HfTiO₄ (R-3m, No. 166), P = 10 GPa by DFT-PBEsol → volumetric change -3.410 %
Li2NbOsS6 (R-3), at 6 GPa by DFT-PBEsol → volumetric change -7.456 %
TaMo₂CrN₄ (P3m1, No. 156), P = 3 GPa by DFT-PBEsol (remark: doubtful) → volumetric change -0.799 %
Mg₂Zn₅O₇ (R3m, No. 160), P = 8 GPa by DFT-r2SCAN → volumetric change -4.845 %
Pb₃SeTe₂ (P-3m1, No. 164), P = 3 GPa by DFT-PBE → volumetric change -6.143 %
RuH₃ (R-3c, No. 167), P = 8 GPa by DFT-PBE → volumetric change -8.408 %
Y₂AgO₄ (I4/mmm, No. 139), P = 16 GPa by DFT-PBEsol → volumetric change -8.934 %
AlTiGeN (P-6m2), at 3 GPa by rev-vdW-DF2 → volumetric change -5.833 %
HfSi₃C₂Ge₂ (P3m1, No. 156), P = 4 GPa by DFT-PBE → volumetric change -2.959 %
PtNi5Al2 (R-3m), at 4 GPa by DFT-PBE → volumetric change -2.045 %
InGaPAs (P3m1, No. 156), P = 4 GPa by DFT-PBEsol → volumetric change -5.332 %
ZrO₂ (P4₂/nmc, No. 137), P = 6 GPa by DFT-PBE → volumetric change -3.358 %